First-principles data

At the HSE06 with spin-orbit coupling level, PbAl2O4 (lead aluminate) (Ama2, #40) shows a share of the conduction edge's spins on one axis in HSE06 of 61 %, a spin splitting at the conduction edge in HSE06 of 10 meV, a band gap with spin-orbit coupling in HSE06 of 5.01 eV, a spin splitting at the valence edge in HSE06 of 1 meV, a Rashba coefficient of the conduction edge in HSE06 of 0.21 eV Å and a Rashba coefficient of the valence edge in HSE06 of 0.04 eV Å.
According to HSE06 with spin-orbit coupling, NaBi3O4I2 (Amm2, #38) has a share of the conduction edge's spins on one axis in HSE06 of 64 %, a spin splitting at the conduction edge in HSE06 of 377 meV, a band gap with spin-orbit coupling in HSE06 of 2.02 eV, a spin splitting at the valence edge in HSE06 of 8 meV, a Rashba coefficient of the conduction edge in HSE06 of 2.11 eV Å and an overall share of the conduction edge's spins on one axis in HSE06 of 55 %.
According to HSE06 with spin-orbit coupling, Rb2Po2O5 (Imm2) has a share of the conduction edge's spins on one axis in HSE06 of 96 %, a spin splitting at the conduction edge in HSE06 of 272 meV, a band gap with spin-orbit coupling in HSE06 of 1.02 eV, a share of the valence edge's spins on one axis in HSE06 of 59 %, a spin splitting at the valence edge in HSE06 of 555 meV and a Rashba coefficient of the conduction edge in HSE06 of 2.48 eV Å.
According to HSE06 with spin-orbit coupling, Sb2TeSe2 (P3m1, #156) has a share of the conduction edge's spins on one axis in HSE06 of 50 %, a spin splitting at the conduction edge in HSE06 of 282 meV, a band gap with spin-orbit coupling in HSE06 of 0.34 eV, a share of the valence edge's spins on one axis in HSE06 of 50 %, a spin splitting at the valence edge in HSE06 of 94 meV and a Rashba coefficient of the conduction edge in HSE06 of 3.41 eV Å.